Simulation summary

[r²SCAN+rVV10//rev-vdW-DF2] dissociation of adsorbed SiCl4 into adsorbed SiCl3 and adsorbed Cl on Ni-terminated δ-Ni2Si(100), axes ordered b < a < c, at a PF3 precoverage of 2.9 nm⁻², surface cell area 1.05 nm² (remark: the same calculation in rev-vdW-DF2 missed its lab check on clean surfaces' barriers; the layer rearranges into a higher form than its reference, and a lower one may exist; the saddle is mainly another motion than the bond's breaking; the clean surface's value is doubtful): energy of the transition state less that on the clean surface, both relative to the gas = 0.45 eV
[HSE06 (relaxed in HSE06)] an O vacancy holding one H in amorphous In-La oxide (In:La = 5:1), mean over sites (remark: a learned potential made the glass; not checked against measurements; the RPA puts such levels lower in energy; some of its traps are shallow in r2SCAN, and may ionise in a larger cell): transition level below conduction band (+1/-1) = -0.77 eV, transition level below conduction band (+1/-1, after any downhill hop at each charge) = -0.90 eV
[optB88-vdW//rev-vdW-DF2] reaction cyclo[C(CH3)CH2CH2CHCH]* → MeCpH* + H* on Si-terminated HfSi(210) (axes b < c < a), MeCpH: 1-methylcyclopentadiene (remark: not checked against measurements): reaction energy (each species adsorbed separately) = 0.07 eV
[binary-encounter-Bethe (BEB) theory on G0W0 levels//ωB97X-D3(BJ)] gaseous Li(MeCp), name: (methylcyclopentadienyl)lithium (remark: not checked against measurements): electron-impact ionization rate coefficient (Maxwellian electrons, kT = 2 eV) = 1.2e-15 m³/s, electron-impact ionization rate coefficient (Maxwellian electrons, kT = 3 eV) = 6.7e-15 m³/s, electron-impact ionization rate coefficient (Maxwellian electrons, kT = 5 eV) = 3.3e-14 m³/s, electron-impact ionization rate coefficient (Maxwellian electrons, kT = 10 eV) = 1.4e-13 m³/s
[HSE] HfZrO4 (Pc), Sc on Hf's site, polar orthorhombic phase, Hf and Zr in alternate (001) planes, charge 0, spin 1/2, about C1 symmetry, nucleus: O with 2 Zr at 2.04 to 2.14 Å and 1 Hf at 2.15 Å, 2.77 Å from the atom with the most spin (remark: a lower, rearranged state exists): net p spin on the atom (in its PAW sphere) = 0.021 electrons
[r²SCAN on r²SCAN+rVV10 geometries] clean TiN(100), Si atom (in SiH3; bonded to 3 H, and to 2 Ti of the surface) of the adsorbed product of the step Si2H6 → SiH3* + SiH3*, adsorbed at a surface density of 0.86 × 10¹⁴ per cm² (remark: the product may have lower forms): Bader charge of Si (ground state) = 1.48 e, Bader charge of Si (with the core hole, counting its charge) = 0.89 e, adsorbate's gain of Bader electrons with the core hole (which overstates the charge transfer) = 0.64
[GGA-PBEsol] Ru (P6_3/mmc, hexagonal), antimony atoms randomly occupying ruthenium lattice sites, N_defects/N_sites = 3.1/100: root-mean-square displacement of the atoms from their lattice sites = 0.05 Å, largest principal strain against the perfect crystal at equal volume (in any cell, uncertain by up to 2 points) = 0.3 %
[r²SCAN+rVV10] clean, stepped (001) surface of silicon (2×1, SB steps, rebonded edge), reaction Ge2H6(g) → Ge2H5* + H* (dissociative adsorption) at the two atoms of the upper terrace's last dimer (bare Si and bare Si), 4.73 nm² surface cell (remark: not checked against measurements; the steps were kept buckled, though a level form with spins is lower in some methods): adsorption energy before reaction (negative if bound) = -0.74 eV, reaction energy (from the separated reactants to the product) = -2.44 eV
[PBE0-D3(BJ) on r²SCAN+rVV10 geometries] amorphous Si4O5N2, reaction Si-N + HCl → Si-Cl + H-N of one molecule with one Si-N bond, at one 1.71 Å bond picked as typical, with the attacked Si bonded to 1 O and 3 N, and the leaving N to 3 Si at angles of 113° and 119° to the bond (remark: not checked against measurements; a learned potential made the glass): energy of the molecule beside the bond before it reacts (relative to the free gas and the empty glass) = 0.05 eV
[HSE06 ΔSCF on r²SCAN+rVV10 geometries] hydroxyl-terminated α-Al2O3(0001) at a bridging OH coverage of 15.3 nm⁻², N atom (in a molecule with no bond to the surface; bonded to 3 C; one of 2 alike) of intact adsorbed 1,3-dimethylimidazol-2-ylidene, adsorbed at a surface density of 0.73 × 10¹⁴ per cm²: core-level N 1s binding energy (from the vacuum level of the adsorbate-free surface, calibrated to one measured line) = 405.56 eV
[HSE] InGaZnO4 (P2/m, monoclinic), O-site N next to O-site N, Ga and Zn ordered in rows, charge +1, spin 1/2, on the O site with 2 Ga and 2 Zn at a mean 1.99 Å and the O site with 2 Ga and 2 Zn at a mean 1.99 Å, about C2h symmetry: net spin on all the Ga atoms = 0.01 electrons, net spin on all the In atoms = 0.00 electrons, net spin on all the N atoms = 0.83 electrons, net spin on all the O atoms = 0.07 electrons, net spin on all the Zn atoms = 0.09 electrons
[one-shot HSE06 on r²SCAN+rVV10 orbitals and geometries] free-standing (001) slab of monoclinic (P21/c) HfO2 with 6 cation layers, 2×1 cell, bare, 1 Mg_Hf + 1 V_O per 53 Å² cell, dopants in the second cation layer (remark: not checked against measurements): solution energy (taking up rock-salt MgO and giving off monoclinic HfO2) = 0.971 eV per Mg
[HSE06 on r²SCAN geometries] amorphous InGaZnO_x (In/Ga/Zn molar ratio 2/3/1), Ga atom (bonded to 4 O; 3.40 Å from the defect) (the lower in coupling of 2 such) at an O vacancy holding one H (charge -1; as H on metal; the missing O was bonded to 2 In, 1 Ga and 1 Zn; nearest metals In at 2.1 Å, Zn at 2.1 Å, Ga at 2.3 Å, In at 2.9 Å and Ga at 3.4 Å) (remark: such values missed their lab check; a learned potential made the glass; it may ionize in a larger cell; metals trap two of the electrons, and in HSE06 such forms are almost never as stable as charge +1): quadrupole coupling C_Q of ⁷¹Ga = -13.8 MHz
[optB88-vdW//rev-vdW-DF2] SiI2OH(a) → SiI2(a) + OH(a) at the Si-terminated Mo5Si3(110) surface (remark: not checked against measurements): reaction energy (each species adsorbed separately) = -0.12 eV
[PBE0-D3(BJ)/SMD//B3LYP-D4] Ge–N bond breaking by OH⁻(aq) in the GeF3-NH2 cluster model of an oxidized Ge nitride surface, 3 added explicit waters, c(etchant) = 1 mol/L, along the associative path (remark: this method missed its lab check; the change with temperature is unreliable): log10 of the Eyring rate per bond in s⁻¹ (80 °C, 1 mol/L of etchant) = 6.0
[r²SCAN] interstitial O in a non-crystalline In-Ga-Zn mixed oxide (In:Ga:Zn = 2:1:2 by moles of metal), at a site where it rests at charge 0 as a peroxide ion, with O bonded to Ga at 1.97 Å, In at 2.24 Å, and O bonded to Zn at 1.98 Å, Zn at 2.00 Å, Zn at 2.43 Å, Fermi level at the conduction band minimum, against ½O2 (remark: a learned potential made the glass; not checked against measurements, and a related check on crystals missed; one site in one model; a lower form exists): formation energy (charge -2) = -0.67 eV